Simulation summary

## Sc$_{3}$AlO (P6$_{3}$/mmc)
r2SCAN results
Fermi-level DOS projected onto Sc 3d orbitals (per eV per Sc atom): 0.77
Fermi-level DOS projected onto Al 3p orbitals (per eV per Al atom): 0.14
Fermi-level DOS projected onto O 2p orbitals (per eV per O atom): 0.056

## LaGeSbO$_{6}$ (P312)
r2SCAN results
energy separation between the two highest valence bands: 0.04 eV

## Cu$_{5}$Au$_{4}$Zn (C2/m)
r2SCAN results
plasma energy: 7.63 eV
r.m.s. Fermi speed: 10.5 ×10⁵ m/s
electrical resistivity times electron MFP: 9.23 ×10⁻¹⁶ Ω m²
lowest plasma frequency ω$_{p}$: 7.22 eV
ħω_p (max): 8.00 eV
ρλ product along the best axis: 8.73 ×10⁻¹⁶ Ω m²

## Sr$_{6}$CrN$_{5}$ (P6$_{3}$/mcm)
HSE06 results
calculated bandgap energy: 1.43 eV

## Pd$_{4}$Te (Fdd2)
r2SCAN results
V$_{zz}$(Te): 8.78 ×10²¹ V/m²
Te quadrupolar asymmetry parameter η$_{Q}$: 0.59

## LiPtRhO4 (Imma)
r²SCAN + spin-orbit coupling results
spin-orbit-induced spin splitting in the valence band: 0.00 meV
valence-band linear Rashba/Dresselhaus spin-splitting coefficient: 0.00 eV Å
CB spin splitting: 0.00 meV
coefficient α of the linear-in-k spin splitting in the conduction band: 0.00 eV Å

## Cs2Mg2BiSb (P4mm)
r²SCAN+rVV10 results
average partial charge on cesium by Bader partitioning: 0.68 e
average partial charge on magnesium by Bader partitioning: 1.52 e
average partial charge on bismuth by Bader partitioning: -2.16 e
average partial charge on antimony by Bader partitioning: -2.22 e

## Pb$_{2}$MgNpO$_{8}$ (Cmmm)
r2SCAN results
calculated minimum direct band gap: 1.43 eV
calculated band gap with SOC: 1.31 eV

## Mn$_{2}$NiPd$_{5}$ (I4/mmm)
r2SCAN results
magnetic moment on the manganese atom: 4.10 μB
magnetic moment on the nickel atom: 0.94 μB

## Ba$_{2}$Cu$_{2}$NpSe$_{5}$ (C2/m)
r²SCAN+rVV10 results
average partial charge on barium by Bader partitioning: 1.44 e
average partial charge on copper by Bader partitioning: 0.35 e
average partial charge on neptunium by Bader partitioning: 1.84 e
average partial charge on selenium by Bader partitioning: -1.09 e

## Mn$_{3}$Ni$_{5}$ (Cmmm)
r2SCAN results
K$_{0}$: 168 GPa

## Cs$_{4}$PoS (P4/mmm)
r²SCAN+rVV10 shifted to the HSE06 gap results
calculated absorption edge offset above E$_{g}$: 0.57 eV
direct absorption onset at α = 10 μm⁻¹: 3.22 eV
direct optical absorption coefficient α at λ = 589 nm: 0.00 per μm
ideal solar conversion efficiency of a 0.5 micron thick PV cell without phonon-assisted absorption: 7.9 %

## Tl$_{2}$MnFeCl$_{6}$ (C2/m)
r²SCAN+U+rVV10 shifted to the HSE06 gap results
refractive index at 589 nm nearly normal to the ab plane: 2.04
refractive index at 589 nm for light polarized along b: 2.05
refractive index at 589 nm in a direction 10° from the a axis: 2.06

## K<sub>2</sub>RbBr<sub>3</sub> (P-3m1)
r²SCAN+rVV10 shifted to the HSE06 gap results
long-wavelength index of refraction: 1.61
electronic dielectric constant: 2.59
real part of the complex refractive index at 589 nm: 1.63
long-wavelength birefringence: 0.001
Δn at 589 nm: 0.001
Abbe number: 39

## Ti$_{2}$MnIr$_{2}$AgGa$_{2}$ (P-4m2)
r2SCAN results
largest on-site spin moment (sphere-integrated): 3.51 μB

## AuHf<sub>2</sub>N (Cmcm)
r2SCAN results
average partial charge on hafnium by Bader partitioning: 1.68 e
average partial charge on gold by Bader partitioning: -1.33 e
average partial charge on nitrogen by Bader partitioning: -2.02 e